Calculated properties

1. thorium pyrophosphate (ThP₂O₇) (#166): DFT-r2SCAN calculated band gap 5.82 eV
2. TlAgF₂ (#225): DFT-HSE06 calculated band gap 3.10 eV
3. CsCa₄P₃ (#123): HSEsol calculated band gap 1.32 eV
4. DyPtSb (#216): DFT-PBE (remark: 4f levels left out) calculated band gap 0.00 eV
5. CsGaS₂-mC16: DD-RSH-CAM with spin-orbit coupling calculated band gap 5.59 eV
6. LiBeAlO₃ (#186): DFT-r2SCAN calculated band gap 7.86 eV
7. Cr₄MnCoC₂ (#26): DFT-PBE calculated band gap 0.00 eV
8. Hg2Nb3TeS6 (P-62m): DFT-r2SCAN calculated band gap 0.00 eV